DFT results

crystal	symmetry	system	theory	remark	result
monoclinic SnPbGe6Te8	No. 8	-	r²SCAN	-	harmonic mean of the directional hole effective masses 0.218 m₀; mixing enthalpy with respect to Cm SnGe3Te4 and Cm PbGe3Te4 0.390 meV atom⁻¹
monoclinic ordered Hf0.5Zr0.5O2	No. 4	-	r²SCAN	doubtful	harmonic mean of the directional hole effective masses 2.597 m₀
orthorhombic ordered Sn0.25Si0.75O2	No. 71	-	GGA-PBE	-	harmonic mean of the directional hole effective masses 1.397 m₀
monoclinic MgZnCd2O4	No. 6	-	WC	-	harmonic mean of the directional hole effective masses 0.382 m₀; mixing enthalpy with respect to Pm MgZn3O4 and Pm MgCd3O4 1.788 meV atom⁻¹
monoclinic YAl2GaN4	No. 10	-	GGA-PBEsol	-	harmonic mean of the directional hole effective masses 0.410 m₀
BaSrHfTiO6	Pmmm	-	GGA-PBE	doubtful	harmonic mean of the directional hole effective masses 1.384 m₀
rhombohedral Hf2CoAuSn2	No. 160	-	LDA	-	harmonic mean of the directional hole effective masses 0.477 m₀
monoclinic MoTeSe	No. 12	two-dimensional structure, 2-layer	LDA	-	harmonic mean of the directional hole effective masses 3.648 m₀